| compound | space group | case | theory | result |
|---|---|---|---|---|
| Ga2GeO5 | C2/c | - | GGA-PBEsol | shear modulus (Hill average) 62.51 GPa; Young's modulus (Hill average) 166.4 GPa; Poisson's ratio (Hill average) 0.331; longitudinal speed of sound in a polycrystal 6.728 km/s; transverse speed of sound in a polycrystal 3.383 km/s; elastic Debye temperature 506.3 K |
| Hf₂RhAu₃ | P4mm, no. 99 | Mn substituting for Hf (Mn_Hf) (next to 6 Au and 4 Rh), 1 in 8 | GGA-PBEsol | density of states within about 0.4 eV of the Fermi level 0.495 states/eV per atom; spin polarisation near the Fermi level 8.29 %; net spin moment of the cell 4.135 μB; largest spin moment on one atom 3.850 μB |